Calculations on RuAsSe (#4) with HSE06 yield a computed direct gap Eg,dir of 1.910 eV and a reciprocal of the direction-averaged inverse hole effective mass of 0.873 m₀.